First-principles data

Crystal; Symmetry; Functional; Result
cesium magnesium tin chloride Cs3MgSn2Cl9; P-3m1; r2SCAN+rVV10; DOS-weighted average of E − E_VBM over occupied Cl 3p states -2.92 eV
MgMnO4; C2221; r2SCAN+U; "resistivity–mean free path product along the worst axis 289 ×10⁻¹⁶ Ω m²; spin polarization of the current 100 %"